bare monoclinic HfO2(001), surface Hf atom (bonded to 6 O; 0.8 Å below the adsorbate-free surface's top heavy atom) beside intact adsorbed C2H4, coverage 0.95 per nm²
functional: r2SCAN on r2SCAN+rVV10 geometries
remark: the surface is metastable, as it has a lower form; a bond of the surface opens
Bader charge of Hf (ground state): 2.65 e
Bader charge of Hf (with the core hole, counting its charge): 2.78 e